crystal; case; theory; remark; calculated pre-kick E_gap of the slab [eV]
hydroxylated monoclinic HfO2(001), with 7.6 bridging OH per nm², then modified (OH replaced by Br: 3.8 per nm²); recoil ejection of HfBr from the surface, kick along the outward normal to the entire HfBr group with the ligands it shares with neighbours, 5 Hf–O and 1 Br–Hf surface bonds, Hf 2.60 Å beneath the top atom, cell area 1.06 nm², 0 K; r2SCAN meta-GGA; on a coarse k-mesh that may miss the band edges; 4.10